First-principles data

gas-phase reaction Si(CH3)3(NHSi(CH3)3) + cyclo[OSiH2OSiH2OSiH2] → Si(CH3)3(NHSiH2OSiH2OSiH2OSi(CH3)3), second reactant: a molecular model of a siloxane ring of three Si; surface modeled: silica | transition-state theory with Eckart tunneling on ωB97M-V//ωB97X-D3(BJ) (remark: not checked against measurements) | log10 of the reaction probability per collision (100 °C, high-pressure limit): -22.6 | log10 of the reaction probability per collision (200 °C, high-pressure limit): -19.5 | log10 of the reaction probability per collision (300 °C, high-pressure limit): -17.4 | log10 of the reaction probability per collision (400 °C, high-pressure limit): -15.9
homogeneous gas-phase protolytic reaction between TaF5 and N2H4 producing Ta(NH2NH)F4 and HF | transition-state theory with Eckart tunneling on ωB97M-V//ωB97X-D3(BJ) (remark: this method missed its lab check on rates; the pair may be trapped as a complex) | log10 of the reaction probability per collision (100 °C, high-pressure limit): -7.7 | log10 of the reaction probability per collision (200 °C, high-pressure limit): -7.2 | log10 of the reaction probability per collision (300 °C, high-pressure limit): -6.8 | log10 of the reaction probability per collision (400 °C, high-pressure limit): -6.5
homogeneous gas-phase protolytic reaction between IrF6 and N2H4 producing Ir(NH2NH)F5 and HF | transition-state theory with Eckart tunneling on ωB97M-V//ωB97X-D3(BJ) (remark: this method missed its lab check on rates; in ωB97M-V at 300 °C it's limited by collisions, so only an upper bound; spin-contaminated; one step's saddle wasn't found in DFT; needs a change of spin, so may be far slower; overstated, as the saddle lies below the reactants; strong spin-orbit coupling is left out) | log10 of the reaction probability per collision (100 °C, doublet path, high-pressure limit): 0.0 | log10 of the reaction probability per collision (200 °C, doublet path, high-pressure limit): 0.0 | log10 of the reaction probability per collision (300 °C, doublet path, high-pressure limit): 0.0 | log10 of the reaction probability per collision (400 °C, doublet path, high-pressure limit): 0.0
bare TiN(100) slab, reaction [C4H10O3P]* + Ru(PhEt)(Et-chd) → [C4H10O3P]Ru(PhEt)* + Et-chd (Ru(PhEt)(Et-chd) = (1-ethyl-1,4-cyclohexadiene)(ethylbenzene)ruthenium) at a full inhibitor layer of butylphosphonic acid (bound by BuPO3H2 → PC4H10O3* + ½ H2; 5.6 per nm²), surface cell area 1.78 nm², p = 10 Pa | transition-state theory on rev-vdW-DF2//r2SCAN+rVV10 (remark: not checked against measurements; from a constrained structure, not a true saddle; with estimated vibrations) | log10 of the reaction probability per collision (250 °C): -89.9